{"compound": "NaPdO6Br", "space_group": "P312", "method": "GW (G0W0@HSE06)", "theoretical lowest direct band-gap energy E_dir [eV]": 4.070}
{"compound": "Pb₄O₂SBr₂", "space_group": "No. 12", "method": "r²SCAN", "theoretical lowest direct band-gap energy E_dir [eV]": 2.157}
{"compound": "GaAl₃In₂As₄P₂", "space_group": "No. 8", "system": "2 GPa", "method": "evGW@r2SCAN", "theoretical lowest direct band-gap energy E_dir [eV]": 1.686}
{"compound": "Al₃ScN₄", "space_group": "No. 38", "system": "(010) biaxial strain, ε∥ = +2%, ε⊥ = 0", "method": "M06-HF", "theoretical lowest direct band-gap energy E_dir [eV]": 9.626}
{"compound": "Li2Ta2SeS3", "space_group": "P3m1", "method": "r²SCAN", "theoretical lowest direct band-gap energy E_dir [eV]": 1.467}
{"compound": "Ga₂CS", "space_group": "No. 122", "system": "using the Al₂CS cell parameters", "method": "PBEsol", "theoretical lowest direct band-gap energy E_dir [eV]": 1.548}
{"compound": "3R-WS₂", "system": "+2.4% uniaxial deformation along [112̄0]", "observed": "unstrained WS2 (3R, R3m): smallest direct gap 2.06 eV (77 K, A exciton transition energy, exciton binding not added)", "method": "HSE06+D3(BJ)", "theoretical lowest direct band-gap energy E_dir [eV]": 2.209}
{"compound": "Mo₂CaO₄", "space_group": "No. 141", "system": "+3.6% strain along the [100] axis, no transverse cell relaxation", "method": "HSE06", "theoretical lowest direct band-gap energy E_dir [eV]": 2.175, "highest spin magnetic moment among all atomic sites [Bohr magnetons]": 1.827, "E(ε) − E(0) [meV/atom]": 15.23, "tension-positive uniaxial stress [GPa]": 10.72}
{"compound": "chalcopyrite CuAlS2", "space_group": "I-42d", "system": "+3% biaxial strain in the (110) plane", "observed": "unstrained CuAlS2 (chalcopyrite, I-42d): band gap 3.5 eV (direct)", "method": "HISS", "theoretical lowest direct band-gap energy E_dir [eV]": 3.672, "E(ε) − E(0) [meV/atom]": 16.19, "average of the two in-plane principal stresses (tension taken as positive) [GPa]": 4.543}
{"compound": "CdSiN2", "space_group": "I-42d", "system": "at 5 GPa", "method": "LDA", "theoretical lowest direct band-gap energy E_dir [eV]": 2.578}
{"compound": "AuCs₄I₂Cl", "space_group": "No. 10", "method": "HISS", "theoretical lowest direct band-gap energy E_dir [eV]": 4.025}
{"compound": "Sr₂IBr₃", "space_group": "No. 115", "method": "AM05", "theoretical lowest direct band-gap energy E_dir [eV]": 3.866}